DFT results

Task: estimate the GGA-PBEsol result for Eu1 Hg1 Pb1 [P6<sub>3</sub>mc].
Answer: a 4.976 Å, lattice constant c 7.777 Å, ρ 11.15 g/cm3 and mean nearest-neighbor separation 3.053 Å